First-principles data

| Crystal | Symmetry | Theory | Result |
|---|---|---|---|
| MgY3N | Pm-3m, cubic | optB86b-vdW | shear modulus (Hill average) 49.68 GPa; Young's modulus (Hill average) 122.5 GPa; elastic constant C11 134.9 GPa; elastic constant C12 46.92 GPa; elastic constant C44 53.88 GPa; Poisson's ratio (Hill average) 0.232 |
| MgTeO4 | I-4, tetragonal | DFT (PBEsol) | shear modulus (Hill average) 5.62 GPa; Young's modulus (Hill average) 14.18 GPa; elastic constant C11 23.97 GPa; elastic constant C12 -1.23 GPa; elastic constant C13 7.54 GPa |
| CaPdTe | P-6m2, hexagonal | PET-MAD-S 1.6 (machine-learned potential) | shear modulus (Hill average) 27.33 GPa; Young's modulus (Hill average) 72.06 GPa; elastic constant C11 143.0 GPa; elastic constant C12 87.30 GPa; elastic constant C13 21.31 GPa; elastic constant C33 91.37 GPa |
| VAsO5 (vanadium(V) oxide arsenate) | P4/nmm, tetragonal | PET-OMat-S+D3(BJ) (machine-learned potential) | shear modulus (Hill average) 34.66 GPa; Young's modulus (Hill average) 87.14 GPa; elastic constant C11 213.3 GPa; elastic constant C12 71.81 GPa; elastic constant C13 29.86 GPa; elastic constant C33 39.40 GPa |